When diamond(111), with one H on each top C atom, after adsorbing 1.1 HCl per nm² (0.88 nm² supercell) is calculated with RPBE//r2SCAN+rVV10 (remark: a rebuilt layer, which a real surface needn't reach; r2SCAN+rVV10 missed its lab check on level shifts), the vacuum level offset between the modified and unmodified surfaces (modified minus unmodified), referenced to the bulk-like region of the slab is 0.36 eV.